Simulation summary

We ran transition-state theory on rev-vdW-DF2//r2SCAN+rVV10 (no better than guessing on published processes) on the initial uptake of tricarbonyl(2,3-dimethylbutadiene)ruthenium after the inhibitor acetic acid (100 Pa; a layer with a one-molecule gap in each cell wherever it stays) on bare Ru(0001) against amorphous Si3N4 having 4.3 NH2 and 4.3 NH sites per nm² (at 10 Pa precursor) (remark: this method missed its lab check on sticking probabilities; first steps on ideal surfaces, not a film's selectivity; one patch of a glass that a learned potential made; the slab has a lower form; this approach missed its lab check on selectivity; uptake on Ru(0001) is rough; uptake on Si3N4 is rough) and found that its decadic logarithm of the uptake rate ratio r(Ru(0001))/r(Si3N4) at 150 °C is -8.4, its decadic logarithm of the uptake rate ratio r(Ru(0001))/r(Si3N4) at 250 °C is -6.7 and its decadic logarithm of the uptake rate ratio r(Ru(0001))/r(Si3N4) at 350 °C is -5.3.